DFT results

Task: estimate the r2SCAN+rVV10 result for GaI2Cl [#2].
Answer: valence-band hole effective mass at an angle of 12° to the reciprocal axis c* 2.0 m_e, hole mass mh at 12° off the b-axis 3.3 m_e and hole eff. mass (14° from bc-plane normal) 8.9 m_e

Q: What does r2SCAN give for YbPd5Ga2 [#139]?
A: The average volume per atom is 15.8 Å³/atom.

Task: estimate the r2SCAN result for AgPdIrO4 [#74].
Answer: free-carrier plasma frequency 1.24 eV, root-mean-square Fermi velocity 1.49 ×10⁵ m/s, resistivity–mean free path product (ρλ) 53.2 ×10⁻¹⁶ Ω m², minimum plasma frequency 0.65 eV, highest plasma frequency ωp in any direction 1.49 eV and figure of merit ρλ along the optimal transport axis 37.3 ×10⁻¹⁶ Ω m²

Task: estimate the r2SCAN+rVV10 result for K2AgNbTe4 [Fddd].
Answer: Vzz(K) 0.46 ×10²¹ V/m², EFG asymmetry parameter η at the K site 0.31, modulus of the potassium nuclear quadrupole coupling e²Qq/h 0.677 MHz, highest-frequency K NQR line 0.344 MHz, Vzz(Ag) -4.12 ×10²¹ V/m² and EFG asymmetry parameter η at the Ag site 0.20

Task: estimate the r2SCAN result for PdCu4Al2 [#139].
Answer: average Pd Bader charge -1.87 e, average Cu Bader charge -0.39 e and average Al Bader charge 1.71 e

Task: estimate the r2SCAN result for Mg8PdPt2 [Immm].
Answer: average Mg Bader charge 1.48 e, average Pd Bader charge -3.89 e and average Pt Bader charge -3.99 e

Q: What does r2SCAN give for YCu4P2 [#136]?
A: The orbital-resolved DOS at EF for Y 4d (eV⁻¹ per Y atom) is 0.58, the orbital-resolved DOS at EF for Cu 3d (eV⁻¹ per Cu atom) is 0.075 and the orbital-resolved DOS at EF for P 3p (eV⁻¹ per P atom) is 0.15.

Task: estimate the r2SCAN result for La3Cu2Zn9 [#71].
Answer: CIE 1976 lightness 83, colour parameter a* 1, b* (CIELAB color) 0.00 and chroma in the CIE L*a*b* colour space 1